{"compound": "Ca2LaAu2", "space_group": "Pmmn", "method": "DFT-r2SCAN", "plasma frequency [eV]": 2.86, "Fermi velocity v_F (rms) [×10⁵ m/s]": 3.46, "ρ_0λ product [×10⁻¹⁶ Ω m²]": 22.6, "min. plasma freq. [eV]": 2.07, "largest principal plasma frequency [eV]": 3.20, "ρλ product along the best axis [×10⁻¹⁶ Ω m²]": 18.2}
{"compound": "Ba3In4Sn4", "space_group": "Immm", "method": "DFT-r2SCAN", "plasma frequency [eV]": 3.43, "Fermi velocity v_F (rms) [×10⁵ m/s]": 6.32, "ρ_0λ product [×10⁻¹⁶ Ω m²]": 29.5, "min. plasma freq. [eV]": 2.80, "largest principal plasma frequency [eV]": 3.76, "ρλ product along the best axis [×10⁻¹⁶ Ω m²]": 23.3}